DFT results

crystal, case, method, remark, result
clean (110) surface of tungsten, "WOCl4 adsorbed on a full inhibitor layer of butanethiol (bound by BuSH → C4H9S* + ½ H2; 6.1 per nm²), less one molecule per cell,, 1.48 nm² cell, gas at 10 Pa", transition-state theory on r2SCAN+rVV10, "not checked against measurements; it binds more strongly between the inhibitors; the adsorbed precursor is ionized, so this holds only at about one per cell; the reference layer relaxed to a lower form; with estimated vibrations", "base-10 logarithm of the equilibrium fractional coverage of the intact adsorbate at 400 °C, without reactions -0.6"
amorphous HfO2 with 6.7 OH/nm², "trimethylgallium adsorbed on a full inhibitor layer of aniline (bound by aniline + OH* → C6H6N* + H2O; 4.2 per nm²), less one molecule per cell,, 1.19 nm² cell, gas at 10 Pa", transition-state theory on HSE06-D3(BJ)//r2SCAN+rVV10, not checked against measurements; one patch of a glass that a learned potential made; with estimated vibrations, "base-10 logarithm of the equilibrium fractional coverage of the intact adsorbate at 250 °C, without reactions -5.5"
amorphous Si3N4 with 4.3 NH2 and 4.3 NH per nm², "(1,3-cyclohexadiene)(methylcyclopentadienyl)iridium adsorbed, 1.16 nm² cell, gas at 10 Pa", transition-state theory on optB88-vdW//r2SCAN+rVV10, not checked against measurements; one patch of a glass that a learned potential made; the slab has a lower form, "base-10 logarithm of the equilibrium fractional coverage of the intact adsorbate at 250 °C, without reactions -4.7"
"hydroxylated monoclinic ZrO2(-111), with 4.5 bridging OH per nm², carrying the product of Ru(dmbd)(CO)3 → Ru(dmbd)(CO)2* + CO", "H2 adsorbed, 1.33 nm² cell, gas at 10 Pa", transition-state theory on ωB97M-V//r2SCAN+rVV10, not checked against measurements, "base-10 logarithm of the equilibrium fractional coverage of the intact adsorbate at 250 °C, without reactions -7.6"
"methylated amorphous SiO2 (a model of SiOCH), with 2.8 Si-CH3 and 1.4 OH per nm²", "bis(1-dimethylamino-2-propoxo)copper adsorbed, 1.45 nm² cell, gas at 10 Pa", transition-state theory on ωB97M-V//r2SCAN+rVV10, not checked against measurements; one patch of a glass that a learned potential made; the slab may have a lower form, "base-10 logarithm of the equilibrium fractional coverage of the intact adsorbate at 250 °C, without reactions -2.0"
pristine (100) surface of TiN, "tricarbonyl(trimethylenemethane)ruthenium adsorbed on a full inhibitor layer of isopropanol (bound by iPrOH → C3H7O* + ½ H2; 5.0 per nm²), 1.78 nm² cell, gas at 10 Pa", transition-state theory on r2SCAN+rVV10, not checked against measurements; with estimated vibrations, "base-10 logarithm of the equilibrium fractional coverage of the intact adsorbate at 250 °C, without reactions -10.0"
amorphous Al2O3 with 7.2 OH/nm², "H2 adsorbed on a full inhibitor layer of butyltrihydroxysilane (bound by Si(nBu)(OH)3 + OH* → SiC4H11O3* + H2O; 3.6 per nm²), 1.11 nm² cell, gas at 10 Pa", transition-state theory on rev-vdW-DF2//r2SCAN+rVV10, r2SCAN+rVV10 missed its lab check on layers' densities and losses; one patch of a glass that a learned potential made; the slab has a lower form, "base-10 logarithm of the equilibrium fractional coverage of the intact adsorbate at 250 °C, without reactions -7.7"
clean (111) surface of copper, "tricarbonyl(1,3-cyclohexadiene)ruthenium adsorbed on a full inhibitor layer of butanethiol (bound by BuSH → C4H9S* + ½ H2; 6.1 per nm²), 1.48 nm² cell, gas at 10 Pa", transition-state theory on r2SCAN+rVV10, not checked against measurements; with estimated vibrations, "base-10 logarithm of the equilibrium fractional coverage of the intact adsorbate at 250 °C, without reactions -11.4"